First-principles data

According to r²SCAN ΔSCF on r²SCAN+rVV10 geometries, a surface Pt atom (bonded to 11 Pt, and to Al of the adsorbate; 2.2 Å below the adsorbate-free surface's top heavy atom; one of 3 alike) beside the adsorbed product of the step AlMe2* → AlMe* + Me* (earlier: AlMe3 monomer dissociates at its bond to Me) on bare Pt(111) slab (surface coverage 0.94 nm⁻²) (remark: its lab check passed, but had no case like this; one Me had left the Al atom beforehand, which the equation doesn't show; the program warned about the relaxation's electronic state; the product may have lower forms) has a Pt 4f7/2 binding energy (referenced to the Fermi level, calibrated to one measured line) of 71.12 eV, a platinum 4f7/2 core-electron binding energy shift (ΔCEBE) from the same level in the substrate of 0.06 eV, a Pt 4f7/2 initial-state shift vs. the substrate line of 0.02 eV and a Pt 4f7/2 final-state shift vs. the substrate line of 0.04 eV.